{"compound": "SnHfO4", "space_group": "Cmmm", "system": "neutral Sn vacancy defect, 24-atom cell, from the pure elements", "method": "DFT-PBEsol", "formation enthalpy [eV]": 12.2}
{"compound": "VMoN2", "space_group": "P-3m1", "system": "neutral interstitial H atom, 36-atom cell, from the pure elements", "method": "PET-OMat-S (machine-learned potential)", "formation enthalpy [eV]": 2.0}
{"compound": "defect chalcopyrite CdAl2Te4", "system": "neutral Al vacancy defect (site 2 of 2), 35-atom cell, from the pure elements", "method": "DFT-PBE", "formation enthalpy [eV]": 3.3}
{"compound": "SnSi4C5", "space_group": "P3m1", "system": "neutral Li interstitial, 30-atom cell, from the pure elements", "method": "LAK", "remark": "doubtful: it includes the strain energy of another functional's geometry", "formation enthalpy [eV]": 2.4}